| crystal | space group | system | functional | remark | surface energy [J m⁻²] |
|---|---|---|---|---|---|
| IrOs$_2$O$_6$(2 1 0) | Pbcn | - | r²SCAN | - | 1.56 |
| Li$_3$Ni$_2$Zn$_8$(1 0 0) | I$\bar{4}$3m | no spin | r²SCAN | - | 1.04 |
| ordered Hf$_{0.5}$Zr$_{0.5}$Fe$_2$Si(1 0 3) | P4/mmm | no spin | r²SCAN | - | 2.87 |
| Ba$_2$SrAs$_4$(1 1 1) | Fdd2 | - | r2SCAN+rVV10 | - | 0.60 |
| SrMgSiO$_4$(1 0 0) | Pnma | - | r²SCAN | - | 1.38 |
| Ca$_4$As$_2$O(0 1 1) | Pnma | - | r2SCAN+rVV10 | - | 0.84 |
| Al$_7$Ge$_{13}$Si$_4$Te$_8$(0001) | P3m1 | - | optB86b-vdW | - | 0.16 |
| Mg$_2$HfSn$_3$I$_{14}$(0 0 1) | P1 | - | r²SCAN | - | 0.02 |
| PaRu$_2$In(3 3 1) | Fm$\bar{3}$m | - | r2SCAN+rVV10 | - | 1.53 |
| PaVO$_5$(0 1 1) | Pbcm | - | GGA-PBEsol | - | 0.69 |
| AgNbO$_3$(01$\bar{1}$2) | R3c | - | GGA-PBEsol | - | 0.79 |
| W3IrB3 | Cmcm | (010) surface | r²SCAN | - | 3.01 |
| CaLaCu$_4$(1 0 0) | C2/m | - | r²SCAN | - | 0.80 |
| B$_2$Po$_2$O$_7$(2 0 $\bar{1}$) | C2/m | - | GGA-PBEsol | perhaps lowered by a distortion | 0.25 |
| ZnUO$_4$(0 1 0) | Pbcn | - | r²SCAN | - | 0.91 |
| Sc2ZrWOs4 | P4/mmm | (201) surface | r²SCAN | - | 2.86 |